Calculated properties

Q: What does r²SCAN give for O6RhRuSr2 (R-3)?
A: The volume is 12.2 A^3/atom.